Computed values

Q: What does DFT (r2SCAN) give for an O atom (bonded to 2 In and 2 Zn; 3.04 Å from the defect) at an O vacancy holding one H (charge +1; as H on metal; the missing O was bonded to 1 In and 2 Ga; nearest metals Ga at 1.9 Å, Ga at 2.1 Å, In at 2.3 Å, Zn at 2.8 Å and Zn at 3.1 Å) in amorphous InGaZnO4 (remark: not checked against measurements; a learned potential made the glass; includes a lasting rearrangement of the glass; without the cell's charged background, about 0.2 eV higher per unit of positive charge; with the core hole its sign may differ)?
A: The ΔE_B(O 1s, initial state) with respect to the pristine-film O average is -0.02 eV and the initial-state O 1s core-level binding energy shift relative to the same atom in the defect-free structure is -0.10 eV.